crystal, symmetry, method, remark, net spin moment [Bohr magnetons per atom]
Ge₂(BO₃)Br, P321, r²SCAN+rVV10, -, 0.0
TiAl4C4, R-3m, r2SCAN, -, 0.0
CdV2O6, C2/m, PBE0, -, 0.0
K₂NaAlAs₂, Ibam, r²SCAN+rVV10, -, 0.0
CsNaTe, Pnma, r²SCAN+rVV10, -, 0.0
Cu₂ZnSiS₄ (copper zinc silicon sulfide), Pmn2₁, r2SCAN, -, 0.0
CaAuZnP₂, P3m1, PBEsol, -, 0.0
BaZnInP₂, R3̄m, r2SCAN, -, 0.0
W₂ReOs₄BeB₂, P4/mbm, r2SCAN, -, 0.0
Y₄PtTe₃, Pm3̄m, r2SCAN, -, 0.2
CuAl₂O₄ (copper aluminate), P1̄, r2SCAN, -, 0.0
Ge(NH2)2, P21, r²SCAN+rVV10, -, 0.0
Tl₂PbSb, P4/nmm, r2SCAN, -, 0.0
KBa₂NH₂, P3̄m1, r²SCAN+rVV10, -, 0.0
NaAu3Se2, P-3m1, r2SCAN, -, 0.0
Rb₃PbF₇, Cm, r²SCAN+rVV10, -, 0.0
Na₂PdAs₂, Cmcm, r2SCAN, -, 0.0
NaCaAu₂P₂, P3̄m1, r2SCAN, -, 0.0
K₂ReP₂, Ibam, r²SCAN+rVV10, the magnetic order is undecided, 0.1
AgZn₂GaSe₄, I4̄2m, r2SCAN, -, 0.0
Ti₅Re₂Zn, P4/mmm, r2SCAN, -, 0.0
Li₅Pd₂Ga, P4̄m2, PBEsol, -, 0.0
Cs₃PO₂S₂, Pnma, r2SCAN, -, 0.0
Na2AuN3, I4/mmm, r2SCAN, -, 0.0